DFT results

According to transition-state theory on optB88-vdW//r²SCAN+rVV10 (no better than guessing on published processes), the initial uptake of bis(ethylcyclopentadienyl)ruthenium after the inhibitor 2,2,6,6-tetramethyl-3,5-heptanedione (enol) (100 Pa; a full layer wherever it stays) on bare Ru(0001) versus methylated amorphous SiO2 (a model of SiOCH), with 2.8 Si-CH3 and 1.4 OH per nm² (precursor at 10 Pa) (remark: r2SCAN+rVV10 missed its lab check on sticking probabilities; first steps on ideal surfaces, not a film's selectivity; one patch of a glass that a learned potential made; the limits are for a further step that takes 1 s or no time; the slab may have a lower form; this approach missed its lab check on selectivity; uptake on Ru(0001) is rough; uptake on SiOCH may be too high) has a lower bound on log10 of the ratio of uptake rates, Ru(0001) to SiOCH, at 150 °C of -0.8 and an upper limit of log10 of the uptake rate on Ru(0001) over that on SiOCH at 150 °C of 2.9.